First-principles data

Formula  Space group  Case  Theory  Remark  Result
C  Fd-3m  Pd on C's site, charge -1, 3 unpaired electrons  DFT-PBEsol  its small supercell probably lowers the symmetry; from a small supercell, whose images affect the defect strongly  onsite force constant Φ_ii of the palladium atom along any direction 37.8 eV/Å²
alpha-aluminium oxide  R-3c, No. 167  aluminum-site palladium, charge +1  DFT-PBEsol  -  on-site IFC of Pd (softest axis) 42.3 eV/Å²; intermediate principal value of the onsite force-constant tensor Φ_ii of the palladium atom 45.5 eV/Å²; on-site IFC of Pd (stiffest axis) 45.5 eV/Å²
zinc-blende gallium(III) arsenide  -  gallium-site palladium, charge -1  DFT (r2SCAN)  rough, as its electronic state depends on the k-points; rough, as an atom is too loosely held to be harmonic; sensitive to a small gap between the defect's levels  on-site IFC of Pd (softest axis) 5.0 eV/Å²; intermediate principal value of the onsite force-constant tensor Φ_ii of the palladium atom 10.8 eV/Å²; on-site IFC of Pd (stiffest axis) 11.7 eV/Å²
4H-carborundum  P6_3mc, No. 186  silicon-site palladium, 4H polytype, hexagonal (h) Si site, charge -1, 3 unpaired electrons  DFT (r2SCAN)  -  on-site IFC of Pd (softest axis) 13.5 eV/Å²; intermediate principal value of the onsite force-constant tensor Φ_ii of the palladium atom 13.6 eV/Å²; on-site IFC of Pd (stiffest axis) 13.6 eV/Å²